Simulation summary

With PBEsol on r2SCAN geometries, we obtain for the Al knock-on in aluminium nitride [P6_3mc] (hexagonal wurtzite lattice, struck atom bound to 4 nitrogen atoms, cell of 192 atoms at 0 K, knocked towards one of them at roughly 3° to the bond line, 3° from heading straight for a bonded atom and 108° from the hexagonal axis, initial line of flight missing the nitrogen atom 1.9 Å ahead by 0.1 Å, a single recoil of 20.6 eV) (remark: not checked against measurements) an energy stored in the relaxed damage of 7.98 eV.

Calculations on the As knock-on in gallium(III) arsenide [F-43m] (one simulation of a primary knock-on atom with 4 bonds to gallium, 0 K cell of 144 atoms, launched with 11.9 eV roughly 3° off [111] and 68° from head-on toward a bonded neighbor, launch line passing 2.1 Å from the gallium atom 4.2 Å ahead) with PBEsol on r2SCAN geometries (remark: not checked against measurements) yield an energy stored in the relaxed damage of 5.75 eV.

With PBEsol on r2SCAN geometries, we obtain for a recoiling Ge atom in Ge [Fd-3m] (bonded to 4 Ge, 144-atom cell at 0 K, kicked about 3° off [111], 3° from pointing at a bonded neighbour, on a line that passes 0.1 Å from the Ge atom 2.5 Å ahead, one trajectory after a recoil of 11.9 eV) (remark: not checked against measurements) an energy stored in the relaxed damage of 4.45 eV.

With r2SCAN, we obtain for a recoiling Si atom in Si3N4 (β-Si3N4 structure, bonded to 4 N, 182-atom cell at 0 K, kicked about 3° off the line of one of its bonds, away from that neighbour, 68° from pointing at a bonded neighbour, 87° from the c axis, on a line that passes 1.4 Å from the N atom 4.8 Å ahead, one trajectory after a recoil of 39.1 eV) (remark: not checked against measurements) an energy stored in the relaxed damage of 17.71 eV.

With RPBE on r2SCAN geometries, we obtain for a recoiling C atom in C [Fd-3m] (bonded to 4 C, 184-atom cell at 0 K, kicked about 3° off [100], 52° from pointing at a bonded neighbour, on a line that passes 0.2 Å from the C atom 3.5 Å ahead, one trajectory after a recoil of 32.6 eV) (remark: not checked against measurements; run without spin, though a magnetic state lies lower) an energy stored in the relaxed damage of 18.24 eV.

With RPBE on r2SCAN geometries, we obtain for a recoiling O atom in MgO [Fm-3m] (bonded to 6 Mg, 184-atom cell at 0 K, kicked about 3° off [211], 33° from pointing at a bonded neighbour, on a line that passes 1.1 Å from the Mg atom 1.8 Å ahead, one trajectory after a recoil of 74 eV) (remark: not checked against measurements) an energy stored in the relaxed damage of 9.81 eV.

With r2SCAN molecular dynamics, we obtain for the C knock-on in carborundum [P6_3mc] (primary knock-on atom with 4 bonds to Si on one of the crystallographically distinct 4H sites, supercell of 192 atoms at 0 K, launched in the [-0.03 -0.97 1 0.8] direction, 57° from head-on to a bonded atom, along a line missing the silicon atom 4.1 Å ahead by 1.6 Å) (remark: not checked against measurements) an energy stored in the relaxed damage (after a recoil of 22.6 eV) of 11.73 eV and an energy stored in the relaxed damage (after a recoil of 24.8 eV) of 11.79 eV.

With HSE06 on r2SCAN geometries, we obtain for the Si knock-on in ordered Si0.5Ge0.5 [F-43m] (primary knock-on atom with 4 bonds to Ge, initial kinetic energy 11.9 eV, directed along [-1 1 0.2], 43° from head-on with a bonded neighbor, aimed 0.5 Å wide of the Si atom 3.9 Å ahead, one 144-atom simulation at 0 K) (remark: not checked against measurements) an energy stored in the relaxed damage of 7.22 eV.

With HSE06 on r2SCAN geometries, we obtain for the O knock-on in silicon dioxide (α-quartz lattice, CN = 2 (Si), N_atoms = 180, T = 0 K, angle of recoil to [11-20] ≈ 3°, to an outward bond vector = 22°, impact parameter b = 0.3 Å for O at 4.9 Å along the recoil direction, E_PKA = 39.1 eV, single run) (remark: not checked against measurements) an energy stored in the relaxed damage of 6.30 eV.

With r2SCAN molecular dynamics, we obtain for the O knock-on in aluminium oxide (corundum structure, PKA coordinated by 4 Al, 190-atom supercell, T = 0 K, recoil direction about 3° from [10-10] and 39° from the direction to a bonded neighbor, impact parameter 0.2 Å with the O atom 2.9 Å ahead) (remark: not checked against measurements) an energy stored in the relaxed damage (after a recoil of 56.3 eV) of 11.47 eV and an energy stored in the relaxed damage (after a recoil of 61.6 eV) of 11.47 eV.